{"formula": "O5TaV", "sg": "P4/n", "xc": "DD-r²SCANH with spin-orbit coupling", "smallest vertical gap relative to the band gap Eg, both from DD-r2SCANH [eV]": 0.14}